Formula; Symmetry; System; Theory; Result; experiment
Bi6In2N; Fm-3m; -; AM05; theoretical E_gap 0.00 eV; -
Ag3 Sn1; P6_3/mmc, hexagonal; +1.6% (10-10) biaxial strain; r²SCAN-L; theoretical E_gap 0.00 eV; unstrained Ag3 Sn1 (Pmmn): band gap 0 eV (a metal, no gap)
stannite Ag2ZnSnS4; -; external pressure of 4.5 GPa; HSE; volumetric change -6.371 %; -
Br4 Ge1 Pb1; P2/m, monoclinic; -; DFT-LDA; frequency of the lowest Γ-point optical mode (negative values denote imaginary frequencies) 39.84 cm^-1; -
WSSe; Pm; +2.25% uniaxial strain along [001]; r²SCAN+D3(BJ); hole conductivity effective mass (directional harmonic mean) 0.801 m₀; -
Co4 Fe4 Ge3 Si1; Cm, monoclinic; -; GGA-PBEsol; "ρ_calc 8.694 g cm⁻³; mean distance to the closest neighbouring atom 2.357 Å; lattice parameter a 9.813 Å; lattice constant b 7.650 Å; c-axis lattice parameter 8.690 Å; conventional-cell β 124.3 deg"; -
F6 Ir1 Na2; P-31m, trigonal; +1% (0001) biaxial strain; MACE-MPA-0 (machine-learned potential); "E_strain 0.558 meV per atom; half-trace of the in-plane stress tensor (compression negative) 0.618 GPa"; -
ZrSPo; Pnma; +1% uniaxial strain along [100]; r²SCAN+rVV10; theoretical E_gap 0.00 eV; -